First-principles data

According to r2SCAN+rVV10, monoclinic La4SiAsSe2 (P2/m, no. 10) has an elastic constant (C11) of 121 GPa, an elastic constant (C12) of 37.0 GPa, an elastic constant (C13) of 50.0 GPa, an elastic constant (C22) of 121 GPa, an elastic constant (C23) of 50.6 GPa and an elastic constant (C33) of 102 GPa. According to HSE06, trigonal Cs4BaP6O18 (P31c, no. 159) has a calculated least direct gap of 6.99 eV and a calculated band gap with spin-orbit coupling of 6.98 eV. At the r2SCAN level, orthorhombic gallium fluoride GaF3 (Pnma, no. 62) shows a distance to the next valence band of 0.00 eV. At the r2SCAN+rVV10 level, monoclinic C14H10HgN6S2 (C2/c, no. 15) shows a hole mass (along b) of 14 m_e, a hole mass (at 21° from the normal to the bc plane) of 14 m_e and a hole mass (at 18° from [10−1]) of 33 m_e. At the r2SCAN level, orthorhombic Ru-Ir compound Ru3Ir (Pmm2, no. 25) shows a states at Fermi level with spin-orbit coupling of 0.79 per eV per atom and a cohesive energy with spin-orbit coupling of 6.22 eV/atom. According to r2SCAN, Sn3Ge (P-4m2) has a states at Fermi level with spin-orbit coupling of 0.05 per eV per atom. According to r2SCAN, orthorhombic Ag-Au-Ga compound Ag2Au7Ga2 (Immm, no. 71) has a mean Bader charge (Ag) of 0.27 e, a mean Bader charge (Au) of -0.30 e and a mean Bader charge (Ga) of 0.77 e. At the r2SCAN level, LaAu3Si (I4mm) shows a mean Bader charge (La) of 1.75 e, a mean Bader charge (Au) of -0.86 e and a mean Bader charge (Si) of 0.82 e. At the r2SCAN level, orthorhombic Y-Ni-Ir compound Y6Ni2Ir (Immm, no. 71) shows an interband ε2 (0.5 eV) of 72, an interband ε2 (0.75 eV) of 42, an interband ε2 (1 eV) of 25, an interband ε2 (1.25 eV) of 23, an interband ε2 (1.5 eV) of 25 and an interband ε2 (2 eV) of 22. At the r2SCAN level, HfTi2Si2 (P4/mbm) shows a nearest neighbours (Si–Si) of 2.41 Å, a nearest neighbours (Ti–Si) of 2.61 Å and a nearest neighbours (Hf–Si) of 2.72 Å. At the r2SCAN+rVV10 level, rhombohedral potassium thallium rhodium bromide K2TlRhBr6 (R-3, no. 148) shows a field gradient Vzz (K) of 0.83 ×10²¹ V/m², a field gradient's asymmetry (K) of 0.00, a quadrupole coupling size (K) of 1.21 MHz, a highest NQR line (K) of 0.603 MHz, a field gradient Vzz (Tl) of 4.83 ×10²¹ V/m² and a field gradient's asymmetry (Tl) of 0.00. According to r2SCAN, monoclinic yttrium gallium germanide Y4Ga5Ge2 (P2/m, no. 10) has a nearest neighbours (Ge–Ge) of 2.43 Å, a nearest neighbours (Ga–Ge) of 2.50 Å, a nearest neighbours (Ga–Ga) of 2.60 Å, a nearest neighbours (Y–Ge) of 2.98 Å and a nearest neighbours (Y–Ga) of 3.00 Å.